DFT results

We ran HISS on Ga3LaSc2 (P4/mmm, No. 123) (+1.6% biaxial strain parallel to (001)) and found that its DOS within ~0.2 eV of EF is 0.376 states/eV per atom, its total energy per atom referenced to zero strain is 3.948 meV atom⁻¹ and its mean biaxial stress (tension positive) is 1.723 GPa. When NbSiTa (Fmmm, No. 69) is calculated with DFT (PBEsol), the DOS within ~0.2 eV of EF is 0.626 states/eV per atom, the VRH shear modulus G is 110.6 GPa, the polycrystalline Young's modulus (Hill) is 283.2 GPa, the νH is 0.281, the polycrystalline longitudinal sound velocity is 5.875 km s⁻¹ and the transverse elastic wave velocity in the polycrystal is 3.244 km s⁻¹.